Computed values

Calculations on CoPtNi (I4mm) with EAM (force field) yield an elastic constant C44 of 92.64 GPa, a Poisson's ratio (Hill average) of 0.366, a longitudinal speed of sound in a polycrystal of 4.313 km/s, a transverse speed of sound in a polycrystal of 1.980 km/s and an elastic Debye temperature of 289.9 K.